Formula; Symmetry; Functional; Volume [Å³/atom]
Ga2MgO4; Cmcm, no. 63; PBE0-1/3; 9.2
Cs4NaLi3Se4; I-42m; DFT-r2SCAN; 30.4